| Compound | Space group | Case | Functional | Remark | Result |
|---|---|---|---|---|---|
| ThFe3Hg2 | P6/mmm | (10-12) surface | DFT-r2SCAN | - | surface energy 0.8 J/m2 |
| AuScHf2N2 | P63/mmc | (20-21) surface | DFT (LDA) | - | surface energy 2.0 J/m2 |
| trigonal Ti2Bi2N | P-3m1, #164 | - | DFT-r2SCAN | - | bulk modulus 53 GPa |
| tetragonal PrAgTe2 | P-421m, #113 | - | DFT-HSE06 | 4f levels left out | computed band gap 1.5 eV |